Relaxed structures from a DFT study of the aqueous oxidation of the Si-Si bond of SiH2(SiH3)-SiH3 (a cluster model of silicon) by H2O2; 6 further explicit waters, multistep oxidation

They can include metastable forms and fragments. Learned potentials proposed many of the starting structures.

The reactants' complex (22 H, 8 O and 3 Si atoms, singlet), relaxed in B3LYP-D4 in a continuum of water:
33
pbc="F F F"
Si 2.597 -0.962 -2.652
Si 0.527 -1.927 -2.108
Si -1.196 -0.855 -3.288
O -2.052 0.271 0.009
O -2.932 1.039 0.854
O 0.111 -0.636 3.067
O 2.075 -0.022 1.307
O -1.34 1.73 2.872
O 0.392 1.439 -0.295
O 0.476 3.41 1.605
O -1.726 -1.91 1.5
H 3.693 -1.525 -1.819
H 2.553 0.508 -2.438
H 2.915 -1.217 -4.082
H 0.294 -1.84 -0.643
H 0.549 -3.369 -2.482
H -1.143 0.614 -3.071
H -2.535 -1.354 -2.882
H -1.021 -1.115 -4.742
H -1.038 -1.558 2.118
H -2.331 1.329 1.607
H 0.467 -0.981 3.9
H 0.894 -0.457 2.482
H 2.382 -0.821 0.854
H 1.53 0.463 0.64
H -0.696 2.38 2.505
H -0.811 0.915 3.034
H -0.508 1.029 -0.227
H 0.551 1.584 -1.239
H 0.48 2.807 0.823
H 0.066 4.23 1.291
H -1.949 -0.593 0.508
H -1.276 -2.603 0.991

The products' complex (22 H, 8 O and 3 Si atoms, singlet), relaxed in B3LYP-D4 in a continuum of water:
33
pbc="F F F"
Si -1.307 0.003 -3.218
Si -1.407 0.484 -0.918
Si 0.329 3.06 -1.204
O -0.683 1.933 -0.536
O 1.124 -2.492 1.326
O -2.015 -0.096 3.237
O 1.95 0.156 1.588
O 1.942 0.176 -1.168
O 1.189 -2.434 -1.47
O -0.152 1.68 2.322
O -1.461 -2.544 2.154
H 0.083 -0.126 -3.72
H -1.995 1.069 -3.995
H -2.022 -1.281 -3.45
H -2.832 0.598 -0.509
H -0.789 -0.588 -0.108
H 0.629 2.701 -2.61
H -0.366 4.369 -1.169
H 1.571 3.147 -0.406
H -0.523 -2.532 1.823
H 1.445 -1.576 1.491
H -1.842 -0.983 2.825
H -2.906 0.146 2.945
H 2.737 0.396 2.1
H 1.213 0.735 1.924
H 2.789 0.488 -1.519
H 2.026 0.24 -0.187
H 1.144 -2.575 0.345
H 1.516 -1.499 -1.463
H -0.846 1.055 2.654
H -0.444 1.922 1.424
H -2.003 -2.68 1.362
H 1.906 -2.95 -1.869

An intermediate (22 H, 8 O and 3 Si atoms, singlet), relaxed in B3LYP-D4 in a continuum of water:
33
pbc="F F F"
Si 0.43 -3.625 1.706
Si 1.373 -1.492 1.976
Si 2.68 -1.037 0.064
O 1.434 1.034 -1.622
O 1.171 0.34 -0.368
O -1.189 -0.799 -0.817
O -2.812 0.648 0.786
O 0.791 2.373 1.268
O -0.839 2.547 -2.112
O -1.528 2.834 0.31
O -2.412 0.456 -2.914
H 1.48 -4.628 1.379
H -0.29 -4.1 2.92
H -0.545 -3.61 0.579
H 2.263 -1.538 3.172
H 0.265 -0.547 2.294
H 2.305 -1.67 -1.232
H 3.759 -2.063 0.468
H 3.581 0.151 -0.023
H -1.986 -0.12 -2.233
H -1.441 1.86 -2.498
H -1.093 -1.76 -0.745
H -0.277 -0.408 -0.663
H -2.252 0.01 0.27
H -2.734 0.373 1.712
H 0.783 2.057 2.185
H 0.984 1.562 0.702
H -1.299 2.754 -0.706
H 0.016 2.07 -1.985
H -0.617 2.702 0.78
H -2.077 1.999 0.539
H 2.234 1.554 -1.423
H -2.155 0.075 -3.768
